According to r2SCAN, the B-Mn pair (B_{Ga}–Mn_{Ga}) in wurtzite GaN (P63mc) (charge 0, C1 symmetry, local vibrational mode: the 5th highest of 9, mostly of atoms other than the defect's B, in a phonon gap) (remark: its lab check passed, but had no case like this) has a change in harmonic vibrational wavenumber on ¹⁵N labelling of a neighbouring ¹⁴N atom of -7.7 cm⁻¹. At the r2SCAN level, B on Al's site next to a vacancy of N in wurtzite AlN (P63mc) (charge -1, C1 symmetry, local vibrational mode: the only one, mostly of atoms other than the defect's B, in a phonon gap) (remark: its lab check passed, but had no case like this) shows an isotopic shift Δν in the harmonic approximation (¹⁰B relative to ¹¹B at the B atom of the defect) of 3.0 cm⁻¹. At the r2SCAN level, the Ca-H pair (Ca_{Y}–H_{i}) in C-type Y2O3 (charge 0, C1 symmetry, local vibrational mode: the highest of 3, mainly a stretch of O-H) shows a deuterium isotopic shift Δν in the harmonic approximation (D substituted for the defect H) of -931.7 cm⁻¹, a harmonic frequency ratio r = ω(H)/ω(D) for deuterium substitution of the defect's hydrogen of 1.373 and a ¹⁶O → ¹⁸O isotope shift of the harmonic frequency for an O atom 0.98 Å from the defect H atom of -11.3 cm⁻¹. According to r2SCAN, the S-vacancy pair (S_{O}–Va_{Zn}) in B4 ZnO (charge -2, Cs symmetry, local vibrational mode: the 2nd highest of 4 found about its light atoms, in a phonon gap) (remark: its lab check passed, but had no case like this) has an isotopic shift of the harmonic frequency on replacing the defect's ³²S with ³⁴S of -6.0 cm⁻¹.